compound & symmetry & system & theory & remark & near-Fermi-level density of states (DOS, window half-width ≈ 0.2 eV) [states/eV per atom] \\
\hline
CaNiGa₂ & No. 63 & (001) face, 10.3 Å film & optPBE-vdW & - & 0.533 \\
Co₂ZrGe₂ & No. 139 & - & DFT-LDA & - & 0.672 \\
BaPb₃ & No. 166 & (0001) face, 14.3 Å film & DFT (PBEsol) & doubtful & 0.454 \\
HfTaSi & - & (100) film, about 11 Å thick (on the ordered crystal's own axes), with Nb for the outermost Ta & r2SCAN meta-GGA & - & 0.696 \\